Calculated properties

decomposition of surface-bound IrF6 to surface-bound IrF5 and F on Ir(111) with 5.8 coadsorbed CO per nm², in-plane cell area 1.03 nm²; optB88-vdW//rev-vdW-DF2 (remark: the same calculation in rev-vdW-DF2 missed its lab check on clean surfaces' barriers); activation energy from the adsorbed reactant: 0.11 eV; transition-state level on the energy profile, with the gas-phase reactant as zero: -2.40 eV
H2* → 2 H* on Ru(0001) with 2.5 nm⁻² of preadsorbed MeCp, in-plane cell area 1.59 nm²; r2SCAN+rVV10//rev-vdW-DF2 (remark: the same calculation in rev-vdW-DF2 missed its lab check on clean surfaces' barriers; an adsorbed state may be short-lived); activation energy from the adsorbed reactant: 0.00 eV
decomposition of surface-bound CH3CH(CH3)OH to surface-bound CH3CH(CH2)OH and H on Mo(110) with 2.9 coadsorbed (CH3)3CN per nm², in-plane cell area 1.75 nm²; rev-vdW-DF2 (remark: this method missed its lab check on clean surfaces' barriers); activation energy from the adsorbed reactant: 0.77 eV; transition-state level on the energy profile, with the gas-phase reactant as zero: 0.31 eV
dissociation of adsorbed H2 into 2 adsorbed H on Al-terminated RuAl(100) precovered with I at 5.6 atoms/nm², in-plane cell area 1.07 nm²; RPBE//rev-vdW-DF2 (remark: a stray imaginary mode, so a lower structure may lie near); activation energy from the adsorbed reactant: 1.10 eV
H2(ads) → 2 H(ads) on Rh(211) with 7.5 preadsorbed O atoms per nm², in-plane cell area 1.07 nm²; rev-vdW-DF2 (remark: this method missed its lab check on clean surfaces' barriers); activation energy from the adsorbed reactant: 0.03 eV; reverse barrier referenced to the products adsorbed separately: 0.35 eV; transition-state destabilisation relative to the clean surface, both energies referenced to the gas (positive = less stable): 0.26 eV
CH3CHCH2(ads) → CH2CHCH2(ads) + H(ads) on Al-terminated NiAl(100); r2SCAN+rVV10//rev-vdW-DF2 (remark: the same calculation in rev-vdW-DF2 missed its lab check); activation energy from the adsorbed reactant: 0.95 eV; transition-state level on the energy profile, with the gas-phase reactant as zero: -0.86 eV
*CH2C(O)CHC(O)O → *CH2C(O)CHCO + *O over Pt(111); optB88-vdW//rev-vdW-DF2 (remark: the same calculation in rev-vdW-DF2 missed its lab check); activation energy from the adsorbed reactant: 1.28 eV
reaction AlCpCl* → AlCl* + (Cp)* on Al/Cu-terminated η2-CuAl(001) (axes b < c < a); optB88-vdW//rev-vdW-DF2 (remark: the same calculation in rev-vdW-DF2 missed its lab check); activation energy from the adsorbed reactant: 0.28 eV
reaction SiN(C(CH3)(NCH(CH3)2))(CH(CH3)2)* → iPr-amd* + Si* on Ni/Si-terminated NiSi(010) (axes b < a < c), iPr-amd: N,N'-diisopropylacetamidinate; rev-vdW-DF2 (remark: this method missed its lab check; the surface itself rearranges); activation energy from the adsorbed reactant: 0.52 eV
CH3CHCH(ads) → CH2CHCH(ads) + H(ads) on Al-terminated Ni2Al3(10-11); RPBE//rev-vdW-DF2; activation energy from the adsorbed reactant: 1.17 eV
reaction Co(tmeda)Cl2* → Co(CH3N(CH2)CH2CH2N(CH3)CH3)Cl2* + H* on Si-terminated CoSi2(111) precovered with 5.4 CH3 per nm², 1.49 nm² cell, tmeda: tetramethylethylenediamine; RPBE//rev-vdW-DF2 (remark: the surface itself rearranges); activation energy from the adsorbed reactant: 1.61 eV; transition-state destabilisation relative to the clean surface, both energies referenced to the gas (positive = less stable): 0.82 eV
Si3H8* dissociation to SiH3SiHSiH3* + H* on the (10-12) face of Si-terminated TaSi2 carrying 3.9 N(CH3)2 per nm², in-plane cell area 1.53 nm²; RPBE//rev-vdW-DF2 (remark: an adsorbed state may be short-lived; it may split as it lands; the saddle has no imaginary mode on a rigid slab; the layer rearranges into a higher form than its reference, and a lower one may exist; the saddle is mainly another motion than the bond's breaking; the reactant is unbound in this method, so this means little); activation energy from the adsorbed reactant: 1.87 eV
formation of surface-bound cyclopentadiene and H* from cyclo[CH2CH2CHCHCH]* on Ti5Si3(0001) terminated by both silicon and titanium; optB88-vdW//rev-vdW-DF2 (remark: the same calculation in rev-vdW-DF2 missed its lab check; the program warned about an electronic state); activation energy from the adsorbed reactant: 0.81 eV
reaction SiN(CH3)2* → N(CH3)2* + Si* on Sc/Si-terminated ScSi(010) (axes c < a < b); RPBE//rev-vdW-DF2; activation energy from the adsorbed reactant: 0.22 eV
the reaction MoOCl4* → MoOCl3* + Cl* on Si-terminated Mo3Si(110) precovered with 7.4 Cl per nm², 1.35 nm² cell; optB88-vdW//rev-vdW-DF2 (remark: the same calculation in rev-vdW-DF2 missed its lab check on clean surfaces' barriers; the layer rearranges into a higher form than its reference, and a lower one may exist; only an estimate, as no saddle converged); activation energy from the adsorbed reactant: 1.49 eV
reaction NiCp(NO)* → Ni(cyclo[CCHCHCHCH])(NO)* + H* on Ni-terminated δ-Ni2Si(100) (axes b < a < c) precovered with 15.3 Si per nm², in-plane cell area 1.05 nm²; r2SCAN+rVV10//rev-vdW-DF2 (remark: the same calculation in rev-vdW-DF2 missed its lab check on clean surfaces' barriers; a lower path, on which other bonds change too, may exist); activation energy from the adsorbed reactant: 2.35 eV; transition-state level on the energy profile, with the gas-phase reactant as zero: -0.48 eV
elementary step Si3H8* → SiH3SiHSiH3* + H* on the Si termination of NbSi2(10-12) at 5.2 nm⁻² I precoverage, in-plane cell area 1.53 nm²; RPBE//rev-vdW-DF2 (remark: an adsorbed state may be short-lived; the layer rearranges into a higher form than its reference, and a lower one may exist; the reactant is unbound in this method, so this means little); activation energy from the adsorbed reactant: 0.73 eV
reaction CoCp(CO)2* → Co(cyclo[CCHCHCHCH])(CO)2* + H* on Co/Si-terminated CoSi(100) precovered with 1.9 (Cp) per nm², in-plane cell area 1.56 nm²; optB88-vdW//rev-vdW-DF2 (remark: the same calculation in rev-vdW-DF2 missed its lab check on clean surfaces' barriers; an adsorbed state may be short-lived); activation energy from the adsorbed reactant: 0.37 eV
the reaction HCl* → Cl* + H* on Si-terminated IrSi(011) (axes b < a < c) precovered with 5.1 OH per nm², 1.57 nm² cell; r2SCAN+rVV10//rev-vdW-DF2 (remark: the same calculation in rev-vdW-DF2 missed its lab check on clean surfaces' barriers); activation energy from the adsorbed reactant: 0.15 eV; reverse barrier referenced to the products adsorbed separately: 1.03 eV; transition-state destabilisation relative to the clean surface, both energies referenced to the gas (positive = less stable): -0.04 eV
splitting of adsorbed SiBr3CH3 into adsorbed SiBr2CH3 and one bromine adatom on the silicon-terminated (10-11) plane of hexagonal MoSi2; r2SCAN+rVV10//rev-vdW-DF2 (remark: the same calculation in rev-vdW-DF2 missed its lab check; the surface itself rearranges); activation energy from the adsorbed reactant: 0.83 eV; transition-state level on the energy profile, with the gas-phase reactant as zero: 0.26 eV
decomposition of surface-bound SiI3OCH3 to surface-bound SiI2OCH3 and I on Si-terminated ZrSi2(021) (c < a < b); RPBE//rev-vdW-DF2 (remark: the reactant is unbound in this method, so this means little); activation energy from the adsorbed reactant: 0.24 eV
bond scission of adsorbed SiFCH3 that gives CH3* and SiF* on the Si-terminated (110) surface of Mo5Si3; RPBE//rev-vdW-DF2; activation energy from the adsorbed reactant: 1.63 eV
the reaction SiH3CH3* → CH3* + SiH3* on Si-terminated PtSi(011) (axes b < a < c) precovered with 15.8 Si per nm², 1.58 nm² cell; optB88-vdW//rev-vdW-DF2 (remark: the same calculation in rev-vdW-DF2 missed its lab check on clean surfaces' barriers; the search may have missed a lower arrangement of the layer); activation energy from the adsorbed reactant: 1.85 eV; transition-state level on the energy profile, with the gas-phase reactant as zero: 1.43 eV
decomposition of IrCl(CO)3* to IrCl(CO)2* + CO* on H-covered Al/Ir-terminated IrAl(110) at 7.8 H/nm², in-plane cell area 1.02 nm²; RPBE//rev-vdW-DF2 (remark: a bond is so stretched that an adsorbate may be little more than its pieces; an adsorbed state may be short-lived; the layer rearranges into a higher form than its reference, and a lower one may exist; further bonds break past the saddle); activation energy from the adsorbed reactant: 0.47 eV
reaction Rh(CH2CHCH2)(CO)2* → Rh(CH2CHCH)(CO)2* + H* on Al/Rh-terminated RhAl(110) precovered with 7.9 H per nm², in-plane cell area 1.01 nm²; optB88-vdW//rev-vdW-DF2 (remark: the same calculation in rev-vdW-DF2 missed its lab check on clean surfaces' barriers); activation energy from the adsorbed reactant: 1.82 eV; transition-state level on the energy profile, with the gas-phase reactant as zero: -0.42 eV; transition-state destabilisation relative to the clean surface, both energies referenced to the gas (positive = less stable): 1.29 eV
reaction TiO(CH3CH(CH3)O)3* → Ti(CH3CH(CH3)O)3* + O* on N/Ti-terminated TiN(100); r2SCAN+rVV10//rev-vdW-DF2 (remark: the same calculation in rev-vdW-DF2 missed its lab check); activation energy from the adsorbed reactant: 2.73 eV
reaction Cu(cyclo[CCHCHCHCH])(P(CH3)3)* → Cu(P(CH3)3)* + cyclo[CCHCHCHCH]* on Al/Cu-terminated θ-CuAl2(101); optB88-vdW//rev-vdW-DF2 (remark: the same calculation in rev-vdW-DF2 missed its lab check); activation energy from the adsorbed reactant: 0.11 eV
cleavage of AlBrCl2* into AlCl2* + Br* on a D0₂₃ ZrAl3(110) slab terminated by Al; r2SCAN+rVV10//rev-vdW-DF2 (remark: the same calculation in rev-vdW-DF2 missed its lab check); activation energy from the adsorbed reactant: 0.09 eV; transition-state level on the energy profile, with the gas-phase reactant as zero: -2.27 eV
reaction Ru(chd)(CO)* → Ru(chd)* + CO* on Ru/Si-terminated CsCl-type RuSi(110) precovered with 14.4 Si per nm², 0.97 nm² cell, chd: 1,3-cyclohexadiene; r2SCAN+rVV10//rev-vdW-DF2 (remark: the same calculation in rev-vdW-DF2 missed its lab check on clean surfaces' barriers; the surface itself rearranges; the saddle has no imaginary mode on a rigid slab); activation energy from the adsorbed reactant: 1.11 eV
elementary step SiH3CH3* → CH3* + SiH3* on the Si-terminated C54-TiSi2(111) slab bearing 5.9 I per nm², in-plane cell area 1.36 nm²; rev-vdW-DF2 (remark: this method missed its lab check on clean surfaces' barriers; the layer has a lower arrangement that the search missed; DFT didn't follow the whole path); activation energy from the adsorbed reactant: 1.59 eV; transition-state level on the energy profile, with the gas-phase reactant as zero: 1.25 eV
the reaction TiF4* → TiF3* + F* on Al-terminated γ-TiAl(110) precovered with 3.7 CH3CH(CH2)CH3 per nm², 1.37 nm² cell; rev-vdW-DF2 (remark: this method missed its lab check on clean surfaces' barriers; the surface itself rearranges; may include a further rebuilding of the surface); activation energy from the adsorbed reactant: 0.84 eV; transition-state destabilisation relative to the clean surface, both energies referenced to the gas (positive = less stable): 0.49 eV